Calculated properties

We ran LAK on r2SCAN geometries on ZnO (P63mc) with Ge on 2.78% of the Zn sites (1.2×10²¹ cm⁻³) (periodic array of neutral dopants, at the undoped r2SCAN lattice, site symmetry 3m, no spin-orbit coupling) (remark: the same calculation in HSE06 missed its lab check; another form is close in energy, and other methods may prefer it) and found that its m_opt,∥c (undoped host, RBA, matched electron concentration) is 0.549 m0 and its basal-plane (⊥ c) electron conductivity mass of the pristine host under equivalent rigid-band n-type doping is 0.567 m0.
When an O atom (bonded to 1 In, 1 Ga and 1 Zn; to 1 In, 1 Ga and 2 Zn without the defect; 3.72 Å from the defect) at an O vacancy (charge +2; the missing O was bonded to 1 In, 1 Ga and 1 Zn; nearest metals In at 2.1 Å, Ga at 2.4 Å, Zn at 2.7 Å, Ga at 3.6 Å and Ga at 3.7 Å) in amorphous phase of InGaZnO4 (3 K/ps quench) is calculated with LAK on r2SCAN geometries (remark: such values missed their lab check; a learned potential made the glass; includes a lasting rearrangement of the glass), the ¹⁷O quadrupolar coupling constant C_Q is 3.93 MHz.
We ran r²SCAN on an O atom (bonded to 1 Ga and 3 Zn; 3.65 Å from the defect) at interstitial H (charge +1; as a hydroxyl; nearest metals Zn at 2.4 Å, Zn at 2.6 Å, Zn at 3.1 Å, Ga at 3.1 Å and Zn at 3.1 Å) in a-GaZnO (Ga:Zn = 1:5) (remark: such values missed their lab check; a learned potential made the glass) and found that its ¹⁷O quadrupolar coupling constant C_Q is 1.87 MHz and its EFG tensor asymmetry is 0.59.
When the reaction Co* + 2 Cl* + H2(g) → CoHCl(g) + HCl(g) at the added Co atom (originally bonded to 4 Cl) on CoCl2(10-14) with one added CoCl2 unit (1.49 nm² cell) is calculated with HSE06-D3(BJ)//r2SCAN+rVV10 (remark: r2SCAN+rVV10 missed its lab check on which materials etch; a structure isn't fully relaxed), the overall reaction energy per removed atom is 3.01 eV.
When a nitrogen–niobium defect pair (N(O)–Nb(Zr)) in m-ZrO2 (charge 0, on the O site with 4 Zr at 2.15 to 2.27 Å, atom: N with 1 Nb at 1.95 Å and 3 Zr at 2.20 to 2.32 Å, part of the defect) is calculated with PBEsol ΔSCF on r2SCAN geometries (remark: such values missed their lab check), the ΔEB(N 1s) relative to N_O (q = -1) is 0.61 eV.
We ran HISS on defect complex of an oxygen vacancy and an added hydrogen atom near the a-Al2O3/a-InGa3Zn2O8 heterointerface (2.0 Å deep in a-Al2O3, measured from interface 1) (remark: one site in one model; the defect moves or rebonds away from this site; an unsure charge correction; a lower structure may be missing; the passivant doesn't stay bonded at the defect; includes a wider rearrangement of the stack; not checked against measurements) and found that its hydrogen binding energy (positive when bound, relative to the free atom) for EF at the top of the valence band of amorphous InGa3Zn2O8 is 6.21 eV, its H binding energy with EF at midgap of a-InGa3Zn2O8 (free-atom reference, positive = bound) is 4.30 eV and its Eb(H) at EF = EC of a-InGa3Zn2O8 (vs. free H atom, Eb > 0 means bound) is 2.40 eV.
When a dangling bond of As3≡Ga• type near the In0.5Ga0.5As(110)/Al2O3 interface (1.2 Å into the In0.5Ga0.5As from interface 1, the upper (110) face of In0.5Ga0.5As against Al2O3, total charge 0, reaction: Ga-H + H′2 → Ga-H′ + HH′) is calculated with RPBE (remark: one path at one site in one model; not checked against measurements), the forward energy barrier is 0.67 eV, the reverse barrier is 1.22 eV and the energy of the final state relative to the initial state is -0.55 eV.
When an O atom (bonded to C and Ru, and to 2 Mo of the surface) of intact adsorbed Ru(acac)3 on adsorbate-free Mo(110) (coverage 0.65 × 10¹⁴ cm⁻²) is calculated with r2SCAN ΔSCF on r2SCAN+rVV10 geometries (remark: its lab check passed, but had no case like this; partly dissociated, with a bond stretched by over 18%; at best metastable, as a reacted form is lower), the EB(O 1s) (EF = 0, calibrated to one experimental line) is 531.71 eV.
When a Ga atom (bonded to 4 O; 3.33 Å from the defect) at an O vacancy holding two H (charge 0; as two H on metals; the missing O was bonded to 2 Ga and 1 Zn; nearest metals Ga at 1.7 Å, Ga at 1.9 Å, Zn at 2.0 Å, Ga at 3.0 Å and Ga at 3.2 Å) in a-GaZnO (Ga:Zn = 5:1) is calculated with r²SCAN (remark: such values missed their lab check; a learned potential made the glass), the nuclear quadrupole coupling constant C_Q of ⁷¹Ga is 21.5 MHz and the EFG tensor asymmetry is 0.68.
When the reactant complex of the gas-phase protolysis NbH3Cp2 + HI → NbH3CpI + CpH (singlet) is calculated with PW6B95-D3(BJ)//ωB97X-D3(BJ) (remark: not checked against measurements), the ΔH(298 K) relative to separated reactants is -27.7 kJ/mol.
When the reaction Ta-N + NH3 → Ta-NH2 + H-N of one molecule with one Ta-N bond in Ta3N5 in non-crystalline form (for a single typical 2.08 Å bond, target Ta 6-fold coordinated by N, leaving N 4-fold by Ta at 99°, 103° and 110° to the bond) is calculated with r2SCAN+rVV10 (remark: a learned potential made the glass; other bonds change too; the molecule splits at another bond first; the attacked bond doesn't fully break; the search may have missed a lower form), the change in zero-point energy on reaction (from the free molecule and the empty glass) is 0.10 eV.
When a beryllium substitutional (Be(Si)) in diamond cubic Si [Fd-3m, no. 227] (charge -1, spin 1/2, about Cs symmetry, nucleus: Si with 1 Be at 2.33 Å and 3 Si at 2.35 to 2.36 Å, with the most spin) is calculated with HSE06 (remark: probably depends on the cell's size; the isotropic part lacks core polarization), the ²⁹Si HFC Axx (principal value of smallest magnitude) is -68.1 MHz, the ²⁹Si A-tensor principal component of second-largest magnitude is -68.5 MHz and the largest-magnitude principal component of A(²⁹Si) is -153 MHz.
We ran RPBE//r2SCAN+rVV10 on the reaction 1/2 F2(g) → F(surface) on F-covered GaN(10-10) at a coverage of 8.1 F atoms/nm², starting from the clean surface (periodic surface cell, 0.99 nm² in area) (remark: not checked against measurements; a rebuilt layer, which a real surface needn't reach) and found that its mean differential reaction energy over the range from zero to this coverage is -3.21 eV and its coverage-averaged reaction energy, 6.1 nm⁻² → this coverage is -3.64 eV.
When an ordered monolayer of the phosphonic acid C12H11O3P (R-PO(OH)2 → RPO3H* + H*, R = biphenyl-4-yl, H* on a surface anion) on bare rutile TiO2(110) (molecular coverage 2.61 nm⁻², 1 per periodic cell) is calculated with rev-vdW-DF2 (remark: not checked against measurements; sensitive to the slab's thickness), the average reaction energy per adsorbate (uncoated surface and gas as reference, negative = favourable) is -3.12 eV and the reaction energy per unit area relative to the uncoated surface and gas-phase molecules (negative = favorable) is -8.2 eV/nm².
We ran DD-PBE0 on HSE06 geometries on a niobium–tin defect pair (Nb(Hf)–Sn(Hf)) in monoclinic HfO2 [P21/c, no. 14] (charge -2, spin 1/2, about C1 symmetry, nucleus: O with 1 Hf at 2.01 Å, 1 Nb at 2.02 Å and 1 Sn at 2.25 Å, 2.02 Å from the atom with the most spin) and found that its ¹⁷O Fermi contact term is 4.24 MHz, its ¹⁷O dipolar hyperfine coupling T (A∥ = a_iso + 2T) is -5.01 MHz, its eQV_zz/h at the ¹⁷O nucleus is 1.97 MHz and its N↑ − N↓ in the atom's Voronoi cell is 0.041 electrons.
We ran r2SCAN with HSE06 band edges on the molybdenum interstitial (Mo(i)) in cubic ZnS (remark: a lower state may be missing; such peaks were too low in GaN) and found that its luminescence peak if a centre of charge +2 captures an electron radiatively is 1.44 eV.
When gaseous AlCl(OiPr) (name: chloro(isopropoxo)aluminium) is calculated with G0W0@ωB97X-D3(BJ)//ωB97X-D3(BJ) (remark: not checked against measurements), the binding energy of occupied level 13 counted down from the HOMO, degenerate levels counted once is 22.6 eV, the binding energy of occupied level 14 counted down from the HOMO, degenerate levels counted once is 24.7 eV, the binding energy of occupied level 15 counted down from the HOMO, degenerate levels counted once is 24.7 eV and the binding energy of occupied level 16 counted down from the HOMO, degenerate levels counted once is 30.6 eV.
We ran r²SCAN on a Ga atom (bonded to 5 O; 3.36 Å from the defect) at an O vacancy (charge 0; the missing O was bonded to 1 In and 2 Ga; nearest metals Ga at 1.6 Å, In at 1.7 Å, Ga at 1.9 Å, Ga at 3.0 Å and Ga at 3.4 Å) in amorphous In-Ga oxide (In:Ga = 1:2) (remark: not checked against measurements; a learned potential made the glass; with the core hole its sign may differ) and found that its initial-state Ga 1s core-level shift (CLS) from the mean Ga binding energy in the defect-free film is -0.30 eV and its Ga 1s binding energy shift in the initial-state approximation, relative to the same atom without the defect is -0.14 eV.
We ran LDA on Co at the (21-31) twin boundary in hcp Ru (substituting for Ru, 1.07 solute atoms per nm²) (remark: the functionals differ on the solute's moment) and found that its Co solute magnetic moment is 0.00 μ_B.
When a vacancy–hydrogen defect pair (V(Te)–H(i)) in zinc-blende CdTe [F-43m, no. 216] (charge -1, atom: Te with 4 Cd at 2.82 to 3.25 Å, 4.3 Å from the defect) is calculated with HSE06 ΔSCF on r2SCAN geometries (remark: such values missed their lab check, which had only other elements), the ΔEB(Te 3d) relative to the perfect crystal is -0.35 eV.
When the phosphorus interstitial (P(i)) in stibnite Sb2S3 (μi = μi(pure element) for every species) is calculated with HSE06 (remark: a lower state may be missing; an unsure finite-size correction; not checked against measurements), the formation energy in the +5 charge state with the Fermi level at the valence band maximum is -3.01 eV.
When an ordered monolayer of the phosphonic acid C8H19O3P (R-PO(OH)2 → RPO3H* + ½ H2, R = octyl) on bare Ni(111) substrate (molecular coverage 4.81 nm⁻², 1 per periodic cell) is calculated with optB88-vdW on rev-vdW-DF2 geometries (remark: not checked against measurements), the average reaction energy per adsorbate (uncoated surface and gas as reference, negative = favourable) is -2.49 eV.
We ran r2SCAN+rVV10 on a single Ta adatom on Au(111) under 1.5% of biaxial tension (remark: the adatom is metastable, as it's lower once it enters or rearranges the surface) and found that its nearest-neighbour distance to Au at the preferred adsorption site is 2.48 Å, its perpendicular height over the clean surface's highest atom, in the most favorable site is 1.42 Å, its Bader charge at the preferred adsorption site is 1.35 e and its absolute value of the Hirshfeld-projected spin moment on the adatom, most stable site is 1.06 μ_B.
When substitutional Si on the Ga site in freestanding GaTe monolayer is calculated with rev-vdW-DF2, the most stable charge state for EF at midgap is 1 e.